{"compound": "KCu3Te3", "space_group": "Immm", "method": "r2SCAN+rVV10", "volume per atom [Å³/atom]": 26.1}
{"compound": "NaIrSe2", "space_group": "R-3m", "method": "r2SCAN+rVV10", "volume per atom [Å³/atom]": 20.1}